r2SCAN+rVV10//rev-vdW-DF2 predicts that cyclopentadiene (C5H6) on the mixed Co/Si termination of CoSi(100) (remark: the same calculation in rev-vdW-DF2 missed its lab check; the slab's lower magnetic state isn't used) has an adsorption energy (negative values indicate binding) of -1.76 eV and a formation energy w.r.t. CH4(g) + H2(g) of 5.00 eV.
r2SCAN+rVV10//rev-vdW-DF2 predicts that solid Si12H12O18 (SMILES O1[SiH]2O[SiH]3O[SiH]4O[SiH]1O[SiH]1O[SiH](O2)O[SiH]2O[SiH]5O[SiH](O[SiH](O2)O3)O[SiH](O[SiH](O5)O1)O4) (molecular solid, SG Pbca, 8 f.u./cell) (remark: the same calculation in rev-vdW-DF2 missed its lab check on differences between like compounds) has an electronic sublimation energy (no vibrational corrections) of 147.6 kJ mol⁻¹ and a ΔH_subl at 298 K (est., static energy less 2RT) of 142.6 kJ mol⁻¹.
transition-state theory on r2SCAN+rVV10 predicts that the reaction Ru(chd)(CO)3 → Ru(chd)(CO)2* + CO* (Ru(chd)(CO)3 = tricarbonyl(1,3-cyclohexadiene)ruthenium) at a full inhibitor layer of pyridine (bound by pyridine → C5H4N* + ½ H2; 4.5 per nm²) on bare TiN(100) (1.78 nm² cell, gas at 10 Pa) (remark: not checked against measurements; a higher saddle may lie on the way; from a constrained structure, not a true saddle; its electronic state is in doubt; with estimated vibrations) has an Arrhenius activation energy of the surface reaction starting from the adsorbed state at 250 °C of 2.14 eV, a log10 of the first-order pre-exponential factor for reaction of the adsorbed species in s⁻¹ at 250 °C of 11.3, a lg(k/s⁻¹) for the reaction starting from the adsorbed state, 250 °C of -9.3 and a log10(forward TOF / s⁻¹) at 250 °C, without the back reaction of -19.0.
r2SCAN+rVV10//rev-vdW-DF2 gives the reaction cyclo[CH2CH2CH2CH2CHCH]* → cyclo[CH2CH2CH2CHCHCH]* + H* on Mo(111) (remark: the same calculation in rev-vdW-DF2 missed its lab check) an intrinsic activation energy of the surface step, from the adsorbed reactant of 0.30 eV and an apparent activation barrier, referenced to the gas-phase reactant of -1.62 eV.
DFT-r2SCAN gives O interstitial near the SiO2/Si3N4 interface (0.5 Å into the amorphous Si3N4 from interface 1, bonded to 2 Si at charge +1, bonded to 2 Si at charge -2, Fermi level at the VBM of amorphous Si3N4, against O2 molecules) (remark: one site in one model; its depth differs with its charge; not checked against measurements) a defect formation energy in charge state -2 of 1.05 eV.
one-shot HSE06 on r2SCAN+rVV10 orbitals and geometries predicts that a freestanding (110)-oriented tetragonal ZrO2 (P42/nmc) thin film with a thickness of 6 cation layers (Miller indices referred to a 3.6 × 3.6 × 5.2 Å cell, 2×1 surface cell, clean surfaces, symmetry-constrained) (remark: not checked against measurements; keeps its phase only while its symmetry is held; the k-mesh can miss a band edge) has an ionization energy averaged over both surfaces of 8.74 eV, a depth of the conduction band minimum below the vacuum level, averaged over both faces of 3.56 eV and a theoretical band gap (counting any surface states) of 5.17 eV.
DFT-HSE06 predicts that a Sr dopant on an Al site (SrAl) in 2H-AlN (using elemental reference phases for the atomic chemical potentials) (remark: a lower state may be missing; not checked against measurements) has an energy of defect formation with the Fermi level at the gap centre of 4.80 eV, a q minimizing the formation energy E_f(q) at EF = Eg/2 above the VBM of -1 e, a formation energy E_f of the defect with charge +2 for a Fermi level at the top of the valence band of 5.50 eV, a formation energy E_f of the defect with charge +1 for a Fermi level at the top of the valence band of 5.63 eV, a formation energy E_f of the defect with charge 0 for a Fermi level at the top of the valence band of 6.30 eV and a formation energy E_f of the defect with charge -1 for a Fermi level at the top of the valence band of 7.60 eV.
r2SCAN with HSE06 band edges predicts that a Ru dopant on a Ta site (RuTa) in B-Ta2O5 in C2/c (optimal growth conditions for doping, Ru at -1.39 eV and Ta at -8.07 eV on a chemical-potential scale where the pure elements are 0) (remark: not checked against measurements) has a formation energy E_f of the defect with charge +3 for a Fermi level at the top of the valence band of -2.16 eV, a formation energy E_f of the defect with charge +2 for a Fermi level at the top of the valence band of -1.33 eV, a formation energy E_f of the defect with charge +1 for a Fermi level at the top of the valence band of -0.28 eV, a formation energy E_f of the defect with charge 0 for a Fermi level at the top of the valence band of 1.07 eV, a formation energy E_f of the defect with charge -1 for a Fermi level at the top of the valence band of 3.68 eV and a formation energy E_f of the defect with charge -2 for a Fermi level at the top of the valence band of 6.86 eV.
LAK on r2SCAN geometries gives an O atom (bonded to 1 In, 1 Ga and 1 Zn; 3.37 Å from the defect) at interstitial H (charge +1; as a hydroxyl; nearest metals Ga at 2.3 Å, In at 2.8 Å, In at 2.9 Å, In at 3.2 Å and In at 3.3 Å) in InGaZnO4 in a low-density amorphous state at 5.53 g/cm³ (remark: such values missed their lab check; a learned potential made the glass) a ¹⁷O quadrupole coupling constant (C_Q) of 3.84 MHz.
a collision-limit estimate on ωB97M-V//PBE0-D3(BJ) predicts that the gas-phase reaction MoO2(OMe)2 → MoO2(OMe) + OMe (remark: not checked against measurements) has a log10 of the upper limit to the high-pressure-limit rate constant (s⁻¹) at 200 °C of -23.7, a log10 of the upper limit to the high-pressure-limit rate constant (s⁻¹) at 300 °C of -16.2 and a log10 of the upper limit to the high-pressure-limit rate constant (s⁻¹) at 400 °C of -10.9.
rev-vdW-DF2//r2SCAN+rVV10 predicts that the reaction SiH4(g) → SiH3* + H* (dissociative adsorption) at the two atoms of one dimer (bare Si and bare Si) on Br/Si(001)-(2×1), Br-covered everywhere but the reaction site (2.36 nm² slab cell) (remark: not checked against measurements) has an adsorption energy before reaction (negative if bound) of -0.52 eV and an overall reaction energy, from the separated reactants to the product of -2.15 eV.
PBE0-D3(BJ)//ωB97X-D3(BJ) predicts that the formation of the ReO2Cl⁺/O⁻ ion pair in electron collisions with free ReO3Cl molecules (remark: not checked against measurements) has a thermodynamic threshold energy at 0 K of 14.27 eV.
DFT-r2SCAN predicts that F_i migration in tetragonal TiAl3 in I4/mmm (highest TS for 2D diffusion in the (001) plane, F coordination: 3 Al + 1 Ti) has a lower vibrational energy ħω of F perpendicular to the migration path (host atoms fixed) of 36 meV and an upper local-mode energy ħω_⊥ of fluorine transverse to the path (frozen host) of 53 meV.
DD-r2SCAN predicts that interstitial N in 4H-SiC in P63mc (in its lowest form at each charge) (remark: not checked against measurements) has a P_min (q = 0), lowest principal value of the elastic dipole tensor Pij (P > 0 for expansion) of 8.8 eV, a middle principal value of the elastic dipole tensor Pij at q = 0 (positive = expands the crystal) of 8.8 eV and a largest eigenvalue of the defect force-dipole tensor at charge 0 (positive when the defect expands the lattice) of 32.3 eV.
DFT-HSE06 gives a B dopant on a Si site (BSi) in alpha-quartz SiO2 (net spin moment: 2 μB for charge +1, 1 μB for charge 0, metastable defect configuration for charge +1) (remark: the same atoms are lower as another defect; such energies were too low in their lab check) a vertical emission energy for recombination of a conduction band electron with the defect in charge state +1 of 6.45 eV and a vertical optical transition energy for hole ionization at q = +1 of 1.37 eV.
ωB97M-V/C-PCM//B3LYP-D4 gives Si–Si bond scission in SiH2(SiH3)-SiH3 (Si cluster model) by aqueous F⁻ in the presence of NH4⁺ (1 M pre-complexed etchant, +3 explicit H2O, associative route) (remark: this method missed its lab check; no saddle was found, so a constrained structure stands in for it; in ωB97M-V/SMD it lies below a neighboring minimum, so is no barrier from that side) a ΔG_TS2 (Si-Si breaking, T = 25 °C, relative to the free reactants) of 93.9 kJ mol⁻¹.